1. the reaction cyclo[C(CHCH3)CHCHCHCH]* → cyclo[C(CCH3)CHCHCHCH]* + H* on Co/Si-terminated CoSi2(110): harmonic transition-state theory on r2SCAN+rVV10//rev-vdW-DF2 (remark: the same calculation in rev-vdW-DF2 missed its lab check on barriers; the surface itself rearranges) 300 °C reverse rate constant per site at unit coverages, log10(k/s⁻¹) 3.2